Compound & Case & expt. & Theory & Cohesion energy [eV atom⁻¹] \\
\hline
orthorhombic PbCl2 & on the r2SCAN+rVV10 structure & cohesive energy 191 kcal/mol, or 2.761 eV per atom (298 K) & RPA & 3.12 \\